First-principles data

Q: What does DFT (r2SCAN) give for tetragonal Sr5Cu2O8 (space group I4/mmm)?
A: The highest infrared-active longitudinal optical mode frequency is 605 cm⁻¹.

Task: estimate the DFT (r2SCAN) result for monoclinic Ag2CuPtO4 (space group P2/m) (T = 300 K).
Answer: median group velocity of heat-carrying phonons along the direction of highest thermal conductivity 2.2 km s⁻¹ and κ-weighted median phonon lifetime for transport along the most conductive direction 2.6 ps